formula & symmetry & case & theory & remark & result \\
\hline
molybdenum (Mo) & Im$\bar{3}$m & decohesion at a (100) layer of tantalum atoms substituting for molybdenum, Ta coverage 2.52 atoms nm⁻² or 1 per 4 primitive 1×1 cells, no net cell charge, cleavage through a 1.58 Å interlayer gap & DFT (r2SCAN) & not checked against measurements; may be of another magnetic state; r2SCAN probably overstates the clean faces' magnetism & Griffith work of fracture after relaxation (both fracture surfaces together) 6.93 J m-2 \\
BeTe & F-43m & cleavage on the (111) plane, with a stepped cut in a cell of 8.01 × 8.01 Å at 60° & HSE06 on r2SCAN geometries & not checked against measurements; may depend on the slab's thickness; may be of another magnetic state & relaxed cleavage energy (sum over both faces, most stable structure found in r2SCAN) 1.254 J m-2 \\
HfC & Fm-3m & cleavage on the (111) plane, cut between atomic planes 1.34 Å apart, with Hf outermost on one side and C on the other & DFT (r2SCAN) & not checked against measurements; r2SCAN probably overstates the clean faces' magnetism; may depend on the slab's thickness & relaxed W$_{sep}$ (1×1 cell, total for the two surfaces) 10.50 J m-2 \\
rhenium (Re) & P6$_3$/mmc & decohesion between adjacent (11$\bar{2}$0) planes, cleaved between atomic layers spaced 1.38 Å apart & r2SCAN+rVV10 on r2SCAN geometries & not checked against measurements; in r2SCAN the structure is unstable, or nearly so, even before it's strained & relaxed W$_{sep}$ (1×1 cell, total for the two surfaces) 7.45 J m-2; unrelaxed work of separation (both surfaces combined) 8.59 J m-2; rigid-block cohesive strength estimated at the separation of maximum traction in r2SCAN 47.2 GPa \\
TiSi2 & Cmcm & cleavage on the (110) plane, C49 structure, axes a < c < b, cut between atomic planes 0.70 Å apart, with Ti outermost on both sides & PBEsol on rescaled r2SCAN geometries & not checked against measurements; may be of another magnetic state & relaxed W$_{sep}$ (1×1 cell, total for the two surfaces) 4.23 J m-2; unrelaxed work of separation (both surfaces combined) 4.64 J m-2; rigid-block cohesive strength estimated at the separation of maximum traction in r2SCAN 30.3 GPa \\
zinc (Zn) & P6$_3$/mmc & decohesion between adjacent (11$\bar{2}$0) planes, stepped fracture surface, lateral cell size 4.52 Å by 9.84 Å & PBEsol on rescaled r2SCAN geometries & not checked against measurements; may depend on the slab's thickness & relaxed cleavage energy (sum over both faces, most stable structure found in r2SCAN) 1.787 J m-2 \\
tantalum phosphide (TaP) & I4$_1$md & decohesion between adjacent (100) planes, NbAs-type structure, a cut that shares one atomic plane's atoms between the two sides, with Ta and P outermost on both sides & r2SCAN+rVV10 on r2SCAN geometries & not checked against measurements; r2SCAN probably overstates the clean faces' magnetism; the clean faces are a reconstruction, which may need heat to form & relaxed W$_{sep}$ (1×1 cell, total for the two surfaces) 5.63 J m-2 \\
bismuth (Bi) & R$\bar{3}$m & decohesion between adjacent (10$\bar{1}$1) planes, A7, stepped fracture path, surface cell a = 9.06 Å, b = 9.80 Å, γ = 62° & r2SCAN+rVV10 on r2SCAN geometries & not checked against measurements; may depend on the slab's thickness & relaxed cleavage energy (sum over both faces, most stable structure found in r2SCAN) 1.196 J m-2 \\
barium tin oxide (BaSnO$_3$) & Pm$\bar{3}$m & decohesion between adjacent (110) planes, cubic perovskite phase, stepped separation surface modelled in a 5.84 Å × 8.27 Å cell & DFT (r2SCAN) & not checked against measurements; may depend on the slab's thickness & relaxed cleavage energy (sum over both faces, most stable structure found in r2SCAN) 2.83 J m-2 \\
iridium (Ir) & Fm$\bar{3}$m & decohesion at a (111) layer of titanium atoms substituting for iridium, Ti coverage 3.91 atoms nm⁻² or 1 per 4 primitive 1×1 cells, no net cell charge, cleavage through a 2.22 Å interlayer gap & PBEsol on rescaled r2SCAN geometries & not checked against measurements & Griffith work of fracture after relaxation (both fracture surfaces together) 5.57 J m-2 \\
HfB2 & P6/mmm & cleavage on the (10-10) plane, AlB2-type structure, with a stepped cut in a cell of 4.69 × 4.69 Å at 96° & RPBE on rescaled r2SCAN geometries & not checked against measurements & relaxed cleavage energy (sum over both faces, most stable structure found in r2SCAN) 6.75 J m-2 \\
silicon dioxide (SiO$_2$) & P3$_1$21 & decohesion between adjacent (11$\bar{2}$0) planes, α-quartz polymorph, O/O terminations, corrugated fracture surfaces overlapping by 1.41 Å along the plane normal & r2SCAN+rVV10 on r2SCAN geometries & not checked against measurements; may depend on the slab's thickness; the slab may have begun to change phase, so it may depend on the thickness; the clean faces are a reconstruction, which may need heat to form & relaxed W$_{sep}$ (1×1 cell, total for the two surfaces) 3.19 J m-2 \\
TiO2 & I41/amd & cleavage on the (101) plane, anatase structure, cut between atomic planes 1.18 Å apart, with O outermost on both sides & r2SCAN+rVV10 on r2SCAN geometries & not checked against measurements; may depend on the slab's thickness & relaxed W$_{sep}$ (1×1 cell, total for the two surfaces) 1.749 J m-2 \\